First-principles data

Compound  Space group  Case  Functional  Remark  DOS within ~0.2 eV of E_F [states/eV per atom]
tetragonal Ni2CuIn  I-4m2  (100)-oriented surface, 7.5 Å film  LDA  doubtful  0.818
hexagonal Mg4Ir2GeSi  P-6m2  (11-20)-oriented surface, 10.5 Å film  GGA-PBEsol  -  0.448
Y6GaAs2  P-62m  (10-10) surface, 20.3 Å film  optB88-vdW  -  1.304
CN  -  (010) film, about 11 Å thick, with Ge for the outermost C  GGA-PBEsol  -  0.186